Simulation summary

LaIrSiP (P4/nmm), neutral Si-on-Ir antisite, 32-atom cell, from the pure elements | r2SCAN | formation enthalpy 2.5 eV